Experiment gives unstrained TaB2 (P6/mmm) a band gap of 0 eV (metallic, no gap). With r2SCAN, we obtain for AlB2-type TaB2 in P6/mmm (+3.6% uniaxial strain along [11-20], other dimensions held) a calculated VBM–CBM gap of 0.00 eV. With PET-OMAD-S (machine-learned potential), we obtain for Pt6GeSi2 in Fmmm a formation enthalpy of -0.62 eV/atom. Calculations on BaPbSn2O6 in Amm2 (-1% biaxial strain in the (001) plane) with r2SCAN yield a cell parameter a of 4.087 Å, a b-axis lattice constant of 8.173 Å, a unit-cell parameter c of 8.282 Å, a mass density of 8.138 g/cm^3, an average nearest-neighbour interatomic distance of 2.169 Å and a shortest Ba–neighbor distance in the first coordination shell of 2.846 Å. Calculations on Mg2Cd2TeSe3 in Cm with PBEsol yield a volume per atom of 28.6 Å³ per atom.